First-principles data

At the a collision-limit estimate on ωB97M(2)//PBE0-D3(BJ) with Lindemann falloff level, the gas-phase reaction NCCHO → HCO + CN (remark: not checked against measurements) shows a log10(k_max / s⁻¹) at 300 °C in 100 Pa N₂, with k_max an upper bound on the rate constant of -25.6.

According to transition-state theory on rev-vdW-DF2//r2SCAN+rVV10, the reaction [C4H9S]* + HfCl4 → Cl* + [C4H9S]HfCl3 at a full inhibitor layer of butanethiol (bound by BuSH → C4H9S* + H*; 0.7 per nm²) on dehydrated surface of amorphous SiO₂ bearing strained, exposed Si centers and 1.4 free OH groups per square nanometer (1.45 nm² periodic slab, gas held at 10 Pa) (remark: not checked against measurements; one patch of a glass that a learned potential made; the slab has a lower form; with estimated vibrations) has a log10 of the net rate per site in s⁻¹ at 150 °C, ignoring competing reactions of -8.3, a log10 of the net rate per site in s⁻¹ at 250 °C, ignoring competing reactions of -6.9 and a log10 of the net rate per site in s⁻¹ at 350 °C, ignoring competing reactions of -5.9.

According to transition-state theory on r2SCAN-D4//PBE0-D3(BJ), the gas-phase reaction B(iPr)3 → BH(iPr)2 + propene (remark: not checked against measurements) has a decadic logarithm of k∞ in s⁻¹ at a temperature of 200 °C of -1.3, a decadic logarithm of k∞ in s⁻¹ at a temperature of 300 °C of 1.3 and a decadic logarithm of k∞ in s⁻¹ at a temperature of 400 °C of 3.0.

At the transition-state theory on RPBE//r2SCAN+rVV10 level, the etch step H2O2(g) → H2O (near the surface, with no covalent bond to it) + O (on its neighbour Si), with the surface's Si-Si parted (the first reaction of H2O2 near the C-Si dimer bond of (*Si)2(*SiH)CH; C in place of the reacting Si atom) on Si(100)-(2×1), with one H on each dimer atom (1.18 nm² cell) (remark: r2SCAN+rVV10 missed its lab check on barriers; another bond may react more easily) shows a log10 of the rate per empty site in s⁻¹ for gas-phase reactant at 1 Torr crossing the barrier at 25 °C of -9.4, a log10 of the rate per empty site in s⁻¹ for gas-phase reactant at 1 Torr crossing the barrier at 250 °C of -4.4 and a log10 of the rate per empty site in s⁻¹ for gas-phase reactant at 1 Torr crossing the barrier at 600 °C of -1.5.

According to r2SCAN with HSE06 band edges, Mg at the Ca position (Mg_{Ca}) in fluorite calcium fluoride (remark: the carriers may be the host's own; a charge may not be stable; the host's gap may be too narrow; the carriers probably lie mostly on the host's atoms) has an E(0/-2) - E_VBM of 9.23 eV and an E_CBM - E(0/-2) of 0.21 eV.

At the r²SCAN level, a Ga atom (neighbours O at 1.84, 1.87 and 1.87 Å; nearest metal Zn at 3.16 Å; 1.81 Å from the defect) with the most spin in its sphere at an O vacancy (charge +1; the missing O was bonded to 1 In, 1 Ga and 2 Zn; nearest metals Ga at 1.8 Å, In at 2.1 Å, Zn at 2.3 Å, Zn at 2.5 Å and In at 3.6 Å) in amorphous InGaZnO4 (cooled at 270 K/ps) (remark: not checked against measurements; a learned potential made the glass; this method's Ga and In couplings were 30 to 70% too small in two measured radicals; the isotropic part lacks core polarization; this form is never the stable one in HSE06) shows a ⁶⁹Ga Fermi-contact hyperfine constant of 1424 MHz, a gallium-69 principal hyperfine value of least magnitude of 1368 MHz, an intermediate-magnitude ⁶⁹Ga A-tensor principal component of 1373 MHz and a ⁶⁹Ga hyperfine principal value (largest in magnitude) of 1531 MHz.

According to HSE06-D3(BJ)//r2SCAN+rVV10, the reaction N-AlMe2* + N2H4 → N-AlMe(NHNH2)* + CH4 (co-reactant's ligand exchange; following N-H* + AlMe3 → N-AlMe2* + CH4; the grafted Al is bonded to one N and one NH2 of the surface) on NH₂- and H-covered AlN(101̄0), each outermost Al bearing one NH₂ and each outermost N one H (in-plane supercell area 0.93 nm²) (remark: not checked against measurements) has an E_ads before reaction (negative = bound) of -0.52 eV, a reaction energy after desorption of the gaseous product, relative to the separated reactants of -0.47 eV, a reaction energy at the most stable site found, from separated reactants to separated products of -1.11 eV, an energy change from separated reactants to products still adsorbed on the surface of -0.65 eV and an energy cost of desorbing the gaseous product from the surface of 0.19 eV.

According to GGA-PBEsol, a chlorine-for-rhodium substitution in Rh2Si [Pnma, no. 62] (Rh site, Wyckoff 4c, nearest neighbor Si, dNN = 2.39 Å) (remark: not checked against measurements) has a relative formation energy of Cl (most stable site = 0) under extreme Rh-rich conditions, at which a native defect forms at no energy cost of 2.80 eV, a relative formation energy of Cl (most stable site = 0) under extreme Si-rich conditions, at which a native defect forms at no energy cost of 0.61 eV and a defect formation energy relative to the lowest-energy Cl site, with chemical potentials halfway between their extremes of 0.73 eV.

According to r2SCAN-D4//ωB97X-D3(BJ), the gas-phase dissociative electron attachment e⁻ + SiCl2(NH2) → SiCl(NH2)⁻ + Cl (remark: not checked against measurements) has a thermodynamic energy threshold E_thr at 0 K of 2.68 eV.

According to binary-encounter-Bethe (BEB) theory on Hartree-Fock orbitals with an ωB97M-V threshold, gaseous Sn(SiMe3)Cl3 (name: trichloro(trimethylsilyl)tin) (remark: not checked against measurements) has a ⟨σ_ion v⟩ for Maxwellian electrons at kT_e = 2 eV of 4e-16 m³/s, a ⟨σ_ion v⟩ for Maxwellian electrons at kT_e = 3 eV of 3.9e-15 m³/s, a ⟨σ_ion v⟩ for Maxwellian electrons at kT_e = 5 eV of 2.9e-14 m³/s and a ⟨σ_ion v⟩ for Maxwellian electrons at kT_e = 10 eV of 1.6e-13 m³/s.

At the optB88-vdW//rev-vdW-DF2 level, the reaction Al(EtCp)I* → AlI* + (EtCp)* on Al/Ir-terminated IrAl(110) (remark: this method puts whole depositions too far uphill) shows a ΔrE for separately adsorbed species of 0.03 eV.

At the r2SCAN+rVV10 level, a free-standing (100) film of 8 cation layers cut from tetragonal (P42/nmc) Hf0.5Zr0.5O2 (indexed on a 3.6 × 3.6 × 5.2 Å cell, Hf and Zr in alternate planes, with 3 × (O replaced by 2 F) on each face per 37 Å² cell) (remark: not checked against measurements; it may have no barrier to the lower form; only metastable) shows a distance between cation planes 7 and 8, counting from the side with the higher vacuum potential of 1.707 Å.